Computed values

| formula | symmetry | theory | remark | excess enthalpy over a mechanical mixture of P6/mmm SrZn$_{5}$ and P6/mmm SrPd$_{5}$ [meV/atom] |
|---|---|---|---|---|
| SrZn2Pd3 | P6/mmm | r²SCAN+SOC | doubtful: the cell and its end members may not have kept one structure | -352.7 |